Relaxed structures from a DFT study of the reaction RhCl(CO)* → RhCl* + CO* on Rh(211) precovered with 15.0 O per nm²

They can include metastable forms and reference structures, such as a clean host or a free molecule. Learned potentials proposed many of the starting structures, and made any amorphous part.

A slab (O16Rh72), relaxed in rev-vdW-DF2 with the first 36 atoms held:
88
Lattice="10.4379 0 0 -2.0876 10.227 0 0 0 25" pbc="T T F"
Rh 9.394 0.852 6
Rh 7.307 2.557 6
Rh 5.219 4.261 6
Rh 3.131 5.966 6
Rh 1.044 7.67 6
Rh -1.044 9.375 6
Rh 3.479 0 6.778
Rh 1.392 1.704 6.778
Rh -0.696 3.409 6.778
Rh 7.654 5.114 6.778
Rh 5.567 6.818 6.778
Rh 3.479 8.523 6.778
Rh 5.915 0.852 7.556
Rh 3.827 2.557 7.556
Rh 1.74 4.261 7.556
Rh -0.348 5.966 7.556
Rh 8.002 7.67 7.556
Rh 5.915 9.375 7.556
Rh 0 0 8.334
Rh 8.35 1.704 8.334
Rh 6.263 3.409 8.334
Rh 4.175 5.114 8.334
Rh 2.088 6.818 8.334
Rh 0 8.523 8.334
Rh 2.436 0.852 9.112
Rh 0.348 2.557 9.112
Rh 8.698 4.261 9.112
Rh 6.611 5.966 9.112
Rh 4.523 7.67 9.112
Rh 2.436 9.375 9.112
Rh 6.959 0 9.89
Rh 4.871 1.704 9.89
Rh 2.783 3.409 9.89
Rh 0.696 5.114 9.89
Rh -1.392 6.818 9.89
Rh 6.959 8.523 9.89
Rh 9.372 0.855 10.645
Rh 1.056 7.671 10.626
Rh -1.046 9.394 10.632
Rh 7.297 2.555 10.684
Rh 5.211 4.255 10.69
Rh 3.13 5.968 10.671
Rh 1.389 1.7 11.428
Rh 9.737 3.401 11.43
Rh 7.651 5.108 11.443
Rh 5.572 6.801 11.445
Rh 3.484 8.505 11.438
Rh 1.391 10.226 11.423
Rh 5.892 0.812 12.21
Rh 3.829 2.527 12.167
Rh 1.727 4.252 12.186
Rh -0.365 5.972 12.172
Rh 8.024 7.697 12.174
Rh 5.896 9.357 12.182
Rh -0.068 8.569 12.891
Rh 2.047 6.78 13.008
Rh 8.358 10.161 12.972
Rh 8.3 1.634 13.058
Rh 6.214 3.359 13.064
Rh 4.09 5.159 13.054
Rh 2.456 0.825 13.823
Rh 4.629 7.698 13.835
Rh 0.413 2.588 13.86
Rh 8.88 4.411 13.943
Rh 6.843 6.15 13.888
Rh 2.467 9.384 13.885
O 5.546 4.714 14.312
O 9.694 1.08 14.364
O 7.624 2.956 14.366
O 1.053 7.915 14.375
Rh 2.849 3.43 14.657
O 2.924 5.496 14.748
Rh 4.907 1.746 14.793
Rh 0.938 5.051 14.751
Rh 7.199 8.634 14.824
Rh 4.925 10.201 14.78
Rh -0.853 7.018 14.941
O 1.695 1.944 15.237
O 5.922 7.221 15.247
O 3.729 8.726 15.247
O 3.693 0.275 15.255
O -0.344 3.703 15.312
O 8.17 5.7 15.27
O -1.65 8.511 15.813
O 6.408 1.395 15.869
O 4.281 3.176 15.854
O 6.362 9.885 15.972
O 0.321 6.193 16.154
